Q: What does HSE give for a neutral P vacancy (next to 3 Hf and 6 Rh) in HfRhP (space group P31m) (27-atom cell, from the pure elements) (remark: doubtful: it includes the strain energy of another functional's geometry)?
A: The formation enthalpy is 1.82 eV.

Task: estimate the r²SCAN result for a neutral vacancy on the O sublattice (V_O) (site 3 of 4) in ZnCdMg₆O₈ (space group C2/m) (pure-element reservoirs, 32-atom supercell).
Answer: formation enthalpy 4.82 eV

Task: estimate the HSE result for a neutral vacancy on the Nb sublattice (V_Nb) (site 1 of 5) in Nb₁₂TaSb₃ (space group Pmmm) (pure-element reservoirs, 32-atom supercell) (remark: doubtful: it includes the strain energy of another functional's geometry).
Answer: formation enthalpy 4.17 eV

Q: What does MS0 give for a neutral H interstitial defect (Hᵢ) in Al₄Ni₂CoTi (space group P4/mmm) (pure-element reservoirs, 32-atom supercell) (remark: doubtful: it includes the strain energy of another functional's geometry)?
A: The formation enthalpy is 0.14 eV.

Task: estimate the r²SCAN result for a neutral native Pt interstitial (Ptᵢ) in Pt₃TiSi₆ (space group P3m1) (pure-element reservoirs, 30-atom supercell).
Answer: formation enthalpy -0.47 eV

Task: estimate the LDA result for neutral antisite Ru on the Pu sublattice (Ru_Pu) in C15 Ru₂Pu (24-atom cell, Ru-rich growth conditions) (remark: doubtful: it includes the strain energy of another functional's geometry).
Answer: formation enthalpy 1.90 eV

Task: estimate the SevenNet-0 (machine-learned potential) result for a neutral H interstitial defect (Hᵢ) in CoIrSc₂ (space group P4/mmm) (pure-element reservoirs, 32-atom supercell).
Answer: formation enthalpy -0.32 eV

Q: What does SOGGA give for a neutral native As interstitial (Asᵢ) in Ca₃Ba₃As₂P₄ (space group P6̄2m) (pure-element reservoirs, 36-atom supercell) (remark: doubtful: it includes the strain energy of another functional's geometry)?
A: The formation enthalpy is 0.64 eV.

Task: estimate the BEEF-vdW result for a neutral vacancy on the Ga sublattice (V_Ga) (next to 2 As and 2 Sb) in AlGa₄As₂Sb₃ (space group Cm) (pure-element reservoirs, 30-atom supercell) (remark: doubtful: it includes the strain energy of another functional's geometry).
Answer: formation enthalpy 1.97 eV

Task: estimate the r²SCAN+rVV10 result for a neutral H interstitial defect (Hᵢ) in SnGe₃Te₄ (space group Pm) (pure-element reservoirs, 32-atom supercell).
Answer: formation enthalpy 1.04 eV

Task: estimate the GGA-PBEsol result for a neutral Ga vacancy (8-fold site) in Pd5CuGa6 (space group C2/m) (36-atom cell, from the pure elements).
Answer: formation enthalpy 0.34 eV

Q: What does GGA-PBEsol give for a neutral vacancy on the Rb sublattice (V_Rb) in ZnMgRb₂F₆ (space group P4/mmm) (pure-element reservoirs, 30-atom supercell)?
A: The formation enthalpy is 6.22 eV.

Task: estimate the PET-OMat-S+D3(BJ) (machine-learned potential) result for neutral antisite Mg on the Be sublattice (Mg_Be) in BeMgSi₂As₄ (space group I4̄) (pure-element reservoirs, 64-atom supercell).
Answer: formation enthalpy -0.39 eV

Q: What does HSE give for a neutral C interstitial defect (Cᵢ) in Ru₂CaP₂ (space group I4/mmm) (pure-element reservoirs, 25-atom supercell) (remark: doubtful: it includes the strain energy of another functional's geometry)?
A: The formation enthalpy is 1.96 eV.

Q: What does optPBE-vdW give for neutral antisite Al on the Rh sublattice (Al_Rh) (12-fold site) in AlRh₃ (space group P4/mbm) (32-atom cell, Al-rich growth conditions) (remark: doubtful: it includes the strain energy of another functional's geometry)?
A: The formation enthalpy is -1.40 eV.

Q: What does r²SCAN give for neutral antisite S on the Pb sublattice (S_Pb) (site 2 of 2) in Pb₃Mg₂S₅ (space group C2/m) (pure-element reservoirs, 40-atom supercell)?
A: The formation enthalpy is 2.41 eV.